Computed values

r²SCAN predicts that monoclinic ordered Pt₅In₀.₅Ga₀.₅ in No. 12 has an avg. distance from In to its 12 NNs of 2.805 angstrom and an avg. distance from Ga to its 12 NNs of 2.776 angstrom.